Task: estimate the r2SCAN molecular dynamics result for the recoil ejection of MgF from the surface of MgO(100) after 8.5 per nm² O-to-2 F replacements on the bare surface (kick along the outward normal to the group MgF as a whole with ligands that it shared with its neighbours, which has 3 Mg-F, 1 Mg-O and 1 F-Mg bonds to the surface and whose Mg is outermost, 1.41 nm² cell at 0 K) (remark: not checked against measurements).
Answer: estimated outward translational kinetic energy of emitted MgF2 far from the surface, given a recoil of 9.7 eV 0.22 eV, estimated outward translational kinetic energy of emitted MgF2 far from the surface, given a recoil of 13.68 eV 1.57 eV and estimated outward translational kinetic energy of emitted MgF2 far from the surface, given a recoil of 14.44 eV 1.43 eV